## LaIrZn [P-6m2], (11-20)-oriented surface, 6.5 Å thin film
DFT-r2SCAN results
mean nearest-neighbor separation: 2.639 Å
z_max − z_min of the slab's atomic positions: 4.306 Å
minimum nearest-neighbour distance: 2.410 Å

## Ti6CO2 [Pnnm], (001)-oriented surface, 4.4 Å thin film
DFT-r2SCAN results
mean nearest-neighbor separation: 1.977 Å
z_max − z_min of the slab's atomic positions: 2.879 Å
minimum nearest-neighbour distance: 1.922 Å

## VNi2Al3 [P4/mmm], (110) surface, 7.8 Å film
DFT-r2SCAN results
mean nearest-neighbor separation: 2.443 Å
z_max − z_min of the slab's atomic positions: 6.184 Å
minimum nearest-neighbour distance: 2.371 Å

## YScAsTe [R3m], (11-20)-oriented surface, 6.0 Å thin film
DFT-r2SCAN results
mean nearest-neighbor separation: 2.717 Å
z_max − z_min of the slab's atomic positions: 4.483 Å
minimum nearest-neighbour distance: 2.573 Å

## CrRh2, (010) film, about 14 Å thick ({10-10} on the underlying hexagonal axes), with Ir for the outermost Rh
DFT-PBEsol results
mean nearest-neighbor separation: 2.600 Å
vertical distance between the top and bottom atoms: 12.14 Å
shortest interatomic distance between a substituted site and the remainder of the film: 2.611 Å

## Mg4Ag5Zn [P4/mmm], (110) surface, 6.9 Å film
DFT-r2SCAN results
mean nearest-neighbor separation: 2.789 Å
z_max − z_min of the slab's atomic positions: 4.882 Å
minimum nearest-neighbour distance: 2.735 Å

## Mo2Ru5 [R-3m], (0001) surface, 15.5 Å film
DFT-r2SCAN results
mean nearest-neighbor separation: 2.632 Å
z_max − z_min of the slab's atomic positions: 13.14 Å
minimum nearest-neighbour distance: 2.610 Å

## MoReS2Te2 [Imm2], (110)-oriented surface, 10.0 Å thin film
DFT-r2SCAN results
mean nearest-neighbor separation: 2.465 Å
z_max − z_min of the slab's atomic positions: 9.315 Å
minimum nearest-neighbour distance: 2.278 Å

## MgSn4Te5 [R-3m], (11-20)-oriented surface, 8.8 Å thin film
DFT-r2SCAN results
mean nearest-neighbor separation: 2.917 Å
z_max − z_min of the slab's atomic positions: 7.294 Å
minimum nearest-neighbour distance: 2.839 Å

## La2NBi, (100) film, about 7 Å thick, with In for the outermost La
DFT-PBEsol results
mean nearest-neighbor separation: 2.459 Å
vertical distance between the top and bottom atoms: 5.032 Å
shortest interatomic distance between a substituted site and the remainder of the film: 2.313 Å

## AgOF [C2/m], (010)-oriented surface, 4.8 Å thin film
DFT-r2SCAN results
mean nearest-neighbor separation: 1.882 Å
z_max − z_min of the slab's atomic positions: 2.645 Å
minimum nearest-neighbour distance: 1.265 Å

## MgPbSnSe3 [P3m1], (11-20)-oriented surface, 6.2 Å thin film
DFT-HSE06 results
mean nearest-neighbor separation: 2.647 Å
z_max − z_min of the slab's atomic positions: 4.407 Å
minimum nearest-neighbour distance: 2.487 Å

## HfNbTi3C5 [I4mm], (110)-oriented surface, 8.8 Å thin film
DFT-r2SCAN results
mean nearest-neighbor separation: 2.134 Å
z_max − z_min of the slab's atomic positions: 6.856 Å
minimum nearest-neighbour distance: 2.071 Å

## Pb5SnTe6 [C2/m], (010) surface, 6.8 Å film
DFT-r2SCAN results
mean nearest-neighbor separation: 3.154 Å
z_max − z_min of the slab's atomic positions: 4.387 Å
minimum nearest-neighbour distance: 3.125 Å

## La2AlSi [Amm2], (010)-oriented surface, 4.5 Å thin film
DFT-r2SCAN results
mean nearest-neighbor separation: 2.754 Å
z_max − z_min of the slab's atomic positions: 2.826 Å
minimum nearest-neighbour distance: 2.525 Å

## Sc5Bi [Cmmm], (010)-oriented surface, 13.9 Å thin film
DFT-r2SCAN results
mean nearest-neighbor separation: 3.175 Å
z_max − z_min of the slab's atomic positions: 11.95 Å
minimum nearest-neighbour distance: 3.155 Å

## Sr2YSbO6 [R-3], (11-20)-oriented surface, 5.9 Å thin film
DFT-HSE06 results
mean nearest-neighbor separation: 2.053 Å
z_max − z_min of the slab's atomic positions: 4.971 Å
minimum nearest-neighbour distance: 1.895 Å

## PbSbO2I [Cmcm], (100) surface, 11.5 Å film
DFT-HSE06 results
mean nearest-neighbor separation: 2.351 Å
z_max − z_min of the slab's atomic positions: 11.85 Å
minimum nearest-neighbour distance: 1.953 Å

## AuAgIn [I4mm], (110)-oriented surface, 10.1 Å thin film
DFT-r2SCAN results
mean nearest-neighbor separation: 2.903 Å
z_max − z_min of the slab's atomic positions: 7.992 Å
minimum nearest-neighbour distance: 2.897 Å

## Ta4Mn [I4/m], (101)-oriented surface, 8.6 Å thin film
DFT-r2SCAN results
mean nearest-neighbor separation: 2.544 Å
z_max − z_min of the slab's atomic positions: 7.778 Å
minimum nearest-neighbour distance: 2.376 Å

## RuIr3Co, thin (001)-oriented layer, approximately 10 Å thick, indexed in the ordered unit cell, with Cu on the outermost Ir sites
DFT-PBEsol results
mean nearest-neighbor separation: 2.561 Å
vertical distance between the top and bottom atoms: 8.065 Å
shortest interatomic distance between a substituted site and the remainder of the film: 2.599 Å

## Mg3WN3 [Cmcm], (001)-oriented surface, 4.4 Å thin film
DFT-r2SCAN results
mean nearest-neighbor separation: 2.004 Å
z_max − z_min of the slab's atomic positions: 2.500 Å
minimum nearest-neighbour distance: 1.930 Å

## V7Co6 [R-3m], (10-11) surface, 8.0 Å film
DFT-r2SCAN results
mean nearest-neighbor separation: 2.352 Å
z_max − z_min of the slab's atomic positions: 7.262 Å
minimum nearest-neighbour distance: 2.282 Å

## AgCd2GaSe4 [Cm], (010) surface, 6.3 Å film
DFT-HSE06 results
mean nearest-neighbor separation: 2.479 Å
z_max − z_min of the slab's atomic positions: 4.843 Å
minimum nearest-neighbour distance: 2.323 Å

## BaLa2Zn3 [P4/mmm], (101)-oriented surface, 14.3 Å thin film
DFT-r2SCAN results
mean nearest-neighbor separation: 3.119 Å
z_max − z_min of the slab's atomic positions: 12.75 Å
minimum nearest-neighbour distance: 2.681 Å

## Ti3MoC3 [Cmcm], (001)-oriented surface, 4.3 Å thin film
DFT-r2SCAN results
mean nearest-neighbor separation: 2.083 Å
z_max − z_min of the slab's atomic positions: 2.323 Å
minimum nearest-neighbour distance: 2.069 Å

## Sc4CoNi3 [P4/mmm], (110)-oriented surface, 4.4 Å thin film
DFT-PBEsol results
mean nearest-neighbor separation: 2.449 Å
z_max − z_min of the slab's atomic positions: 2.356 Å
minimum nearest-neighbour distance: 2.420 Å

## InGa3AsSb3 [Cm], (010)-oriented surface, 13.8 Å thin film
DFT-r2SCAN results
mean nearest-neighbor separation: 2.718 Å
z_max − z_min of the slab's atomic positions: 12.00 Å
minimum nearest-neighbour distance: 2.547 Å

## Pd2AuBi [Fm-3m], (110) surface, 4.6 Å film
DFT-r2SCAN results
mean nearest-neighbor separation: 2.745 Å
z_max − z_min of the slab's atomic positions: 2.628 Å
minimum nearest-neighbour distance: 2.732 Å

## CaPdAlSi2 [I-4m2], (100)-oriented surface, 6.1 Å thin film
DFT-r2SCAN results
mean nearest-neighbor separation: 2.549 Å
z_max − z_min of the slab's atomic positions: 4.424 Å
minimum nearest-neighbour distance: 2.345 Å

## Ti4Ta2C5 [C2/m], (110)-oriented surface, 4.4 Å thin film
DFT-r2SCAN results
mean nearest-neighbor separation: 2.039 Å
z_max − z_min of the slab's atomic positions: 3.414 Å
minimum nearest-neighbour distance: 2.001 Å

## Pd2Ni, thin (001)-oriented layer, ≈12-Å-thick layer, film plane {110} in the underlying cubic frame, outermost Pd exchanged for Pt
DFT-PBEsol results
mean nearest-neighbor separation: 2.589 Å
vertical distance between the top and bottom atoms: 10.65 Å
shortest interatomic distance between a substituted site and the remainder of the film: 2.564 Å